{"compound": "nitrided SiO2 on Si(001)", "system": "Si dangling bond (backed by three Si, a centre of the Pb family) near the interface, 1.0 Å into the Si from interface 1", "method": "TASK", "remark": "one site in one model; one charge is only metastable; the same calculation in HSE06 failed its lab check", "+1/0 trap level above the silicon valence band edge [eV]": -0.37}
{"compound": "interstitial hydrogen near the Si₃N₄/Si(001) heterointerface", "system": "depth 1.0 Å in Si (interface 1), bonded to 1 N in charge state +1 and to 1 Si in charge state -1", "method": "HISS", "remark": "one site in one model; the same calculation in HSE06 missed its lab check", "+1/-1 trap level above the silicon valence band edge [eV]": 1.06}